*C₂H₂ → *CHC + *H over Pt(111); r2SCAN+rVV10//rev-vdW-DF2 (remark: not checked against measurements); Δ_rE for separately adsorbed species: 0.50 eV